compound  system  method  remark  isotropic part of the ¹¹⁵In hyperfine tensor [MHz]  ¹¹⁵In A-tensor principal value (smallest by absolute value) [MHz]  middle eigenvalue of the In-115 hyperfine matrix (ordered by magnitude) [MHz]  largest-magnitude principal value of the ¹¹⁵In hyperfine tensor [MHz]
melt-quenched amorphous InGaZnO4 (quench rate 3 K/ps)  In atom (neighbours O at 2.05, 2.16, 2.19 and 2.37 Å; nearest metal Zn at 2.95 Å; 2.04 Å from the defect) at an O vacancy holding one H (charge 0; as H on metal; the missing O was bonded to 1 In, 1 Ga and 1 Zn; nearest metals Ga at 2.0 Å, In at 2.0 Å, Zn at 2.1 Å, Zn at 2.8 Å and Ga at 3.0 Å)  LAK on r2SCAN geometries  not checked against measurements; a learned potential made the glass; it may ionize in a larger cell; the isotropic part lacks core polarization; this form is never the stable one in HSE06  1379  1344  1347  1447
indium zinc oxide (amorphous, 2 In per 1 Zn)  In atom (neighbours O at 2.08, 2.08, 2.10 and 2.24 Å; nearest metal Zn at 3.18 Å; 1.9 Å from the defect) with the most spin in its sphere at an O vacancy (charge +1; the missing O was bonded to 3 In; nearest metals In at 1.9 Å, In at 2.1 Å, In at 2.2 Å, Zn at 3.5 Å and Zn at 3.6 Å)  LAK on r2SCAN geometries  not checked against measurements; a learned potential made the glass; the structure isn't a minimum in HSE06; it may ionize in a larger cell; the isotropic part lacks core polarization; this form is never the stable one in HSE06  2076  2007  2011  2211
a-InGaZnO (In:Ga:Zn = 2:1:3)  In atom (neighbours O at 2.09, 2.20, 2.21, 2.21, 2.25 and 2.27 Å; nearest metal Zn at 3.03 Å; 3.64 Å from the defect) at an O vacancy (charge +1; the missing O was bonded to 2 In and 2 Zn; nearest metals Zn at 2.0 Å, In at 2.0 Å, In at 2.4 Å, Zn at 2.8 Å and In at 3.4 Å)  HSE06 on r2SCAN geometries  not checked against measurements; a learned potential made the glass; it may ionize in a larger cell; this method's Ga and In couplings were 30 to 70% too small in two measured radicals; the isotropic part lacks core polarization; this form is never the stable one in HSE06  119  118  119  120
indium gallium oxide (amorphous, 1 In per 2 Ga)  In atom (neighbours O at 2.07, 2.09, 2.10 and 2.14 Å; H at 1.93 Å; nearest metal Ga at 3.22 Å; 1.93 Å from the defect) at an O vacancy holding one H (charge 0; as H on metal; the missing O was bonded to 2 In and 1 Ga; nearest metals In at 1.8 Å, Ga at 1.9 Å, In at 2.4 Å, Ga at 3.2 Å and Ga at 3.3 Å)  r2SCAN  not checked against measurements; a learned potential made the glass; it may ionize in a larger cell; this method's Ga and In couplings were 30 to 70% too small in two measured radicals; the isotropic part lacks core polarization; this form is never the stable one in HSE06  1061  1024  1029  1130
indium zinc oxide (amorphous, 1 In per 5 Zn)  In atom (neighbours O at 2.12, 2.13, 2.13, 2.17 and 2.21 Å; nearest metal In at 3.07 Å; 3.92 Å from the defect) at an O vacancy (charge +1; the missing O was bonded to 1 In and 3 Zn; nearest metals Zn at 1.7 Å, Zn at 2.3 Å, Zn at 2.4 Å, In at 2.6 Å and Zn at 3.3 Å)  r2SCAN  not checked against measurements; a learned potential made the glass; this method's Ga and In couplings were 30 to 70% too small in two measured radicals; the isotropic part lacks core polarization; this form is never the stable one in HSE06  41.8  38.8  39.7  46.9
a-InGaZnO (In:Ga:Zn = 3:1:1)  In atom (neighbours O at 2.05, 2.12, 2.18 and 2.19 Å; H at 1.72 Å; nearest metal In at 3.02 Å; 1.72 Å from the defect) at an O vacancy holding one H (charge 0; as H on metal; the missing O was bonded to 3 In and 1 Ga; nearest metals Ga at 1.6 Å, In at 2.3 Å, In at 2.5 Å, In at 3.6 Å and Ga at 3.8 Å)  r2SCAN  not checked against measurements; a learned potential made the glass; it may ionize in a larger cell; this method's Ga and In couplings were 30 to 70% too small in two measured radicals; the isotropic part lacks core polarization; this form is never the stable one in HSE06  -126  -112  -131  -136
a-InGaZnO (In:Ga:Zn = 4:2:3)  In atom (neighbours O at 2.05, 2.11, 2.11, 2.19 and 2.55 Å; nearest metal Zn at 3.05 Å; 4.22 Å from the defect) at an O vacancy (charge +1; the missing O was bonded to 1 In, 1 Ga and 1 Zn; nearest metals Ga at 1.7 Å, Zn at 1.9 Å, In at 2.1 Å, In at 3.2 Å and Ga at 3.3 Å)  LAK on r2SCAN geometries  not checked against measurements; a learned potential made the glass; the isotropic part lacks core polarization; this form is never the stable one in HSE06  34.0  32.3  33.2  36.6
indium gallium oxide (amorphous, 1 In per 1 Ga)  In atom (neighbours O at 2.07, 2.13, 2.13 and 2.18 Å; nearest metal Ga at 2.95 Å; 1.92 Å from the defect) at an O vacancy (charge +1; the missing O was bonded to 2 In and 1 Ga; nearest metals Ga at 1.7 Å, In at 1.9 Å, In at 2.7 Å, Ga at 3.1 Å and Ga at 3.2 Å)  HSE06 on r2SCAN geometries  not checked against measurements; a learned potential made the glass; this method's Ga and In couplings were 30 to 70% too small in two measured radicals; the isotropic part lacks core polarization; this form is never the stable one in HSE06  1390  1329  1330  1510
amorphous In-Ga oxide (In:Ga = 2:1)  In atom (neighbours O at 2.09, 2.09, 2.13, 2.20, 2.37 and 2.38 Å; nearest metal Ga at 3.25 Å; 2.84 Å from the defect) at interstitial H (charge 0; as H on metal; nearest metals In at 2.1 Å, Ga at 2.7 Å, In at 2.8 Å, In at 3.2 Å and Ga at 3.2 Å)  LAK on r2SCAN geometries  a learned potential made the glass; the structure isn't a minimum in HSE06; the isotropic part lacks core polarization; this form is never the stable one in HSE06  -54.5  -49.6  -56.4  -57.6
a-InGaZnO (In:Ga:Zn = 5:1:6)  In atom (neighbours O at 2.09, 2.12 and 2.13 Å; nearest metal Zn at 2.94 Å; 2.29 Å from the defect) with the most spin in its sphere at an O vacancy holding one H (charge 0; as H on metal; the missing O was bonded to 2 In and 2 Zn; nearest metals Zn at 1.9 Å, Zn at 2.1 Å, In at 2.1 Å, In at 2.3 Å and In at 3.7 Å)  HSE06 on r2SCAN geometries  not checked against measurements; a learned potential made the glass; this method's Ga and In couplings were 30 to 70% too small in two measured radicals; the isotropic part lacks core polarization; this form is never the stable one in HSE06  1974  1904  1911  2106
a-InGaZnO (In:Ga:Zn = 1:1:2)  In atom (neighbours O at 2.06, 2.07, 2.08, 2.17 and 2.23 Å; nearest metal Ga at 3.05 Å; 2.83 Å from the defect) at an O vacancy holding two H (charge +1; as two H on metals; the missing O was bonded to 1 In and 3 Zn; nearest metals Zn at 1.8 Å, Zn at 2.1 Å, In at 2.1 Å, Zn at 2.6 Å and Zn at 3.5 Å)  HSE06 on r2SCAN geometries  a learned potential made the glass; this method's Ga and In couplings were 30 to 70% too small in two measured radicals; the isotropic part lacks core polarization; this form is never the stable one in HSE06  -34.1  -33.5  -33.9  -34.9
a-InGaZnO (In:Ga:Zn = 2:3:1)  In atom (neighbours O at 2.06, 2.08, 2.10 and 2.16 Å; nearest metal Ga at 3.19 Å; 4.06 Å from the defect) at an O vacancy (charge +1; the missing O was bonded to 1 In, 1 Ga and 1 Zn; nearest metals Ga at 1.7 Å, Zn at 2.0 Å, In at 2.1 Å, In at 3.2 Å and Zn at 3.5 Å)  HSE06 on r2SCAN geometries  not checked against measurements; a learned potential made the glass; this method's Ga and In couplings were 30 to 70% too small in two measured radicals; the isotropic part lacks core polarization; this form is never the stable one in HSE06  198  194  194  206
amorphous In-Zn oxide (In:Zn = 1:3)  In atom (neighbours O at 2.02, 2.08, 2.10 and 2.12 Å; nearest metal Zn at 2.88 Å; 2.63 Å from the defect) at an O vacancy (charge +1; the missing O was bonded to 1 In and 3 Zn; nearest metals Zn at 1.9 Å, Zn at 1.9 Å, Zn at 2.5 Å, In at 2.6 Å and In at 3.3 Å)  r2SCAN  not checked against measurements; a learned potential made the glass; it may ionize in a larger cell; this method's Ga and In couplings were 30 to 70% too small in two measured radicals; the isotropic part lacks core polarization; this form is never the stable one in HSE06  93.0  92.0  93.0  95.0
a-InGaZnO (In:Ga:Zn = 1:3:6)  In atom (neighbours O at 2.09, 2.09, 2.20, 2.21, 2.24 and 2.33 Å; nearest metal Ga at 3.07 Å; 4.95 Å from the defect) at an O vacancy (charge +1; the missing O was bonded to 1 Ga and 2 Zn; nearest metals Zn at 1.6 Å, Ga at 1.8 Å, Zn at 2.4 Å, Zn at 2.6 Å and Ga at 2.8 Å)  LAK on r2SCAN geometries  not checked against measurements; a learned potential made the glass; the isotropic part lacks core polarization; this form is never the stable one in HSE06  25.2  23.5  23.8  28.2
amorphous In-Ga-Zn oxide (In:Ga:Zn = 1:4:1)  In atom (neighbours O at 2.06, 2.14, 2.24, 2.24 and 2.63 Å; nearest metal Ga at 3.01 Å; 1.98 Å from the defect) with the most spin in its sphere at an O vacancy (charge +1; the missing O was bonded to 1 In, 1 Ga and 1 Zn; nearest metals Ga at 1.7 Å, In at 2.0 Å, Zn at 2.5 Å, Ga at 3.2 Å and Ga at 3.5 Å)  LAK on r2SCAN geometries  not checked against measurements; a learned potential made the glass; the isotropic part lacks core polarization; this form is never the stable one in HSE06  1812  1735  1737  1965
amorphous In-Zn oxide (In:Zn = 1:2)  In atom (neighbours O at 2.03, 2.13, 2.17, 2.22 and 2.35 Å; nearest metal Zn at 2.85 Å; 4.92 Å from the defect) at an O vacancy (charge +1; the missing O was bonded to 2 In and 2 Zn; nearest metals In at 2.0 Å, Zn at 2.1 Å, In at 2.2 Å, Zn at 2.9 Å and Zn at 3.5 Å)  HSE06 on r2SCAN geometries  not checked against measurements; a learned potential made the glass; it may ionize in a larger cell; this method's Ga and In couplings were 30 to 70% too small in two measured radicals; the isotropic part lacks core polarization; this form is never the stable one in HSE06  95.0  94.0  94.0  99.0
a-InGaZnO (In:Ga:Zn = 3:1:2)  In atom (neighbours O at 2.02, 2.15, 2.23 and 2.45 Å; nearest metal In at 3.21 Å; 1.73 Å from the defect) with the most spin in its sphere at an O vacancy (charge +1; the missing O was bonded to 2 In, 1 Ga and 1 Zn; nearest metals In at 1.7 Å, In at 1.9 Å, Ga at 2.2 Å, Zn at 3.0 Å and Ga at 3.4 Å)  HSE06 on r2SCAN geometries  not checked against measurements; a learned potential made the glass; it may ionize in a larger cell; this method's Ga and In couplings were 30 to 70% too small in two measured radicals; the isotropic part lacks core polarization; this form is never the stable one in HSE06  3307  3230  3239  3453
a-InGaZnO (In:Ga:Zn = 2:1:2)  In atom (neighbours O at 2.16, 2.18, 2.18, 2.18 and 2.22 Å; nearest metal Zn at 3.05 Å; 1.96 Å from the defect) with the most spin in its sphere at an O vacancy (charge +1; the missing O was bonded to 2 In and 1 Zn; nearest metals In at 2.0 Å, In at 2.1 Å, Zn at 2.3 Å, Zn at 2.9 Å and Ga at 3.6 Å)  LAK on r2SCAN geometries  not checked against measurements; a learned potential made the glass; it may ionize in a larger cell; the isotropic part lacks core polarization; this form is never the stable one in HSE06  1748  1693  1695  1854
amorphous In-Ga-Zn oxide (In:Ga:Zn = 2:1:1)  In atom (neighbours O at 2.04, 2.12, 2.18, 2.27 and 2.27 Å; nearest metal Ga at 3.03 Å; 2.42 Å from the defect) at an O vacancy (charge +1; the missing O was bonded to 2 In and 1 Ga; nearest metals Ga at 1.8 Å, In at 2.1 Å, In at 2.4 Å, In at 2.8 Å and Ga at 3.4 Å)  r2SCAN  not checked against measurements; a learned potential made the glass; this method's Ga and In couplings were 30 to 70% too small in two measured radicals; the isotropic part lacks core polarization; this form is never the stable one in HSE06  88.1  83.9  84.9  95.4
a-InGaZnO (In:Ga:Zn = 4:1:1)  In atom (neighbours O at 2.09, 2.10, 2.12, 2.17 and 2.33 Å; nearest metal Ga at 3.14 Å; 2.46 Å from the defect) at an O vacancy (charge +1; the missing O was bonded to 3 In and 2 Zn; nearest metals In at 2.4 Å, Zn at 2.4 Å, In at 2.5 Å, Zn at 2.5 Å and In at 2.6 Å)  LAK on r2SCAN geometries  not checked against measurements; a learned potential made the glass; it may ionize in a larger cell; the isotropic part lacks core polarization; this form is never the stable one in HSE06  134  130  130  143
a-InGaZnO (In:Ga:Zn = 3:2:1)  In atom (neighbours O at 2.05, 2.05, 2.10, 2.10 and 2.50 Å; nearest metal Ga at 3.00 Å; 3.97 Å from the defect) at an O vacancy (charge +1; the missing O was bonded to 3 In and 1 Ga; nearest metals Ga at 1.5 Å, In at 1.9 Å, In at 2.3 Å, In at 2.9 Å and Ga at 3.7 Å)  LAK on r2SCAN geometries  not checked against measurements; a learned potential made the glass; the isotropic part lacks core polarization; this form is never the stable one in HSE06  84.0  79.0  80.0  92.0
amorphous In-Zn oxide (In:Zn = 5:1)  In atom (neighbours O at 2.15, 2.16, 2.18, 2.20, 2.22 and 2.27 Å; nearest metal In at 3.04 Å; 5.94 Å from the defect) at an O vacancy holding one H (charge 0; as H on metal; the missing O was bonded to 3 In and 1 Zn; nearest metals Zn at 2.1 Å, In at 2.1 Å, In at 2.2 Å, In at 2.4 Å and In at 3.4 Å)  r2SCAN  not checked against measurements; a learned potential made the glass; it may ionize in a larger cell; this method's Ga and In couplings were 30 to 70% too small in two measured radicals; the isotropic part lacks core polarization; this form is never the stable one in HSE06  47.7  47.0  47.4  48.8
a-InGaZnO (In:Ga:Zn = 1:3:2)  In atom (neighbours O at 2.08, 2.09, 2.10, 2.18 and 2.31 Å; nearest metal Ga at 3.04 Å; 2.56 Å from the defect) at an O vacancy (charge +1; the missing O was bonded to 1 In, 1 Ga and 1 Zn; nearest metals Zn at 1.7 Å, Ga at 1.9 Å, In at 2.6 Å, Ga at 3.0 Å and Ga at 3.0 Å)  LAK on r2SCAN geometries  not checked against measurements; a learned potential made the glass; the isotropic part lacks core polarization; this form is never the stable one in HSE06  44.4  43.4  43.8  46.1